{"compound": "PdNi2B", "space_group": "Cmcm", "system": "(010) surface, 8.3 Å film", "method": "optB88-vdW", "density of states within about 0.2 eV of the Fermi level [states/eV per atom]": 0.685}